{"compound": "HfRuCuSi2", "space_group": "I-4m2, no. 119", "method": "MACE-MPA-0 (machine-learned potential)", "elastic constant C44 [GPa]": 71.60, "ν_VRH": 0.338, "vL (polycrystal) [km/s]": 5.523, "transverse wave speed cT in a polycrystalline solid [km/s]": 2.735, "Debye temperature ΘD from the average sound velocity [K]": 372.6}
{"compound": "Ti2AgPdGa2", "space_group": "P-6m2, no. 187", "method": "PET-OMAD-S (machine-learned potential)", "elastic constant C44 [GPa]": 35.15, "ν_VRH": 0.331, "vL (polycrystal) [km/s]": 4.916, "transverse wave speed cT in a polycrystalline solid [km/s]": 2.469, "Debye temperature ΘD from the average sound velocity [K]": 332.1}
{"compound": "Mn3Fe2", "space_group": "P4/mmm, no. 123", "method": "MEAM (force field)", "elastic constant C44 [GPa]": 99.79, "ν_VRH": 0.309, "vL (polycrystal) [km/s]": 5.605, "transverse wave speed cT in a polycrystalline solid [km/s]": 2.949, "Debye temperature ΘD from the average sound velocity [K]": 427.6}
{"compound": "Au2ZnSiTe4", "space_group": "I-42m", "method": "GGA-PBEsol", "elastic constant C44 [GPa]": 26.75, "ν_VRH": 0.357, "vL (polycrystal) [km/s]": 3.343, "transverse wave speed cT in a polycrystalline solid [km/s]": 1.575, "Debye temperature ΘD from the average sound velocity [K]": 172.2}
{"compound": "BaRhSbO6", "space_group": "P312", "method": "SevenNet-0+D3(BJ) (machine-learned potential)", "elastic constant C44 [GPa]": 30.82, "ν_VRH": 0.349, "vL (polycrystal) [km/s]": 4.755, "transverse wave speed cT in a polycrystalline solid [km/s]": 2.287, "Debye temperature ΘD from the average sound velocity [K]": 306.2}
{"compound": "SrPd2SnP", "space_group": "I4mm, no. 107", "method": "PET-OMAD-S (machine-learned potential)", "elastic constant C44 [GPa]": 39.53, "ν_VRH": 0.331, "vL (polycrystal) [km/s]": 4.139, "transverse wave speed cT in a polycrystalline solid [km/s]": 2.080, "Debye temperature ΘD from the average sound velocity [K]": 255.5}
{"compound": "SnGe3Si8", "space_group": "P3m1, no. 156", "method": "GFN1-xTB (tight binding)", "elastic constant C44 [GPa]": 31.32, "ν_VRH": 0.300, "theoretical Vickers hardness (Hv, empirical model) [GPa]": 5.287, "vL (polycrystal) [km/s]": 6.060, "transverse wave speed cT in a polycrystalline solid [km/s]": 3.241, "Debye temperature ΘD from the average sound velocity [K]": 377.3}
{"compound": "chalcopyrite silver aluminum sulfide", "method": "r²SCAN", "elastic constant C44 [GPa]": 24.02, "maximum phonon frequency at Γ (simulation cell) [cm^-1]": 443.3, "ν_VRH": 0.368, "vL (polycrystal) [km/s]": 5.019, "transverse wave speed cT in a polycrystalline solid [km/s]": 2.292, "Debye temperature ΘD from the average sound velocity [K]": 278.1}
{"compound": "Sc3In2GaN6", "space_group": "P-3m1, no. 164", "method": "PET-OMAD-S (machine-learned potential)", "elastic constant C44 [GPa]": 74.43, "ν_VRH": 0.299, "vL (polycrystal) [km/s]": 7.032, "transverse wave speed cT in a polycrystalline solid [km/s]": 3.765, "Debye temperature ΘD from the average sound velocity [K]": 557.5}
{"compound": "MoNiAl2", "space_group": "P4/mmm, no. 123", "method": "SevenNet-l3i5 (machine-learned potential)", "remark": "doubtful: it relaxed to a cell whose proportions differ from the given one's by over 8%", "elastic constant C44 [GPa]": 81.77, "ν_VRH": 0.361, "vL (polycrystal) [km/s]": 5.972, "transverse wave speed cT in a polycrystalline solid [km/s]": 2.784, "Debye temperature ΘD from the average sound velocity [K]": 388.9}
{"compound": "In4Al2PSb5", "space_group": "P3m1, no. 156", "method": "PET-OMat-S (machine-learned potential)", "elastic constant C44 [GPa]": 17.61, "ν_VRH": 0.296, "theoretical Vickers hardness (Hv, empirical model) [GPa]": 2.984, "vL (polycrystal) [km/s]": 3.738, "transverse wave speed cT in a polycrystalline solid [km/s]": 2.010, "Debye temperature ΘD from the average sound velocity [K]": 209.1}
{"compound": "CaAg2SnTe4", "space_group": "I-42m", "method": "SevenNet-l3i5 (machine-learned potential)", "elastic constant C44 [GPa]": 8.98, "ν_VRH": 0.403, "vL (polycrystal) [km/s]": 2.914, "transverse wave speed cT in a polycrystalline solid [km/s]": 1.176, "Debye temperature ΘD from the average sound velocity [K]": 119.5}